Computed values

At the r2SCAN+rVV10 on r2SCAN geometries level, (0001) cleavage with Sn replacing Ru atoms at the fracture plane in Ru (P6<sub>3</sub>/mmc, hexagonal) (3.95 Sn atoms/nm² (1 per 4 primitive surface cells), charge-neutral supercell, cleaved between atomic layers 2.13 Å apart) (remark: not checked against measurements; r2SCAN probably overstates the clean faces' magnetism) shows a change in unrelaxed cleavage energy per Sn atom with respect to the pristine crystal of -2.01 eV, a maximum traction under rigid separation (estimated at the r2SCAN peak-traction opening) of 35.3 GPa and a relative change in peak traction compared with the pure crystal, estimated at the r2SCAN peak opening of -16.0 %.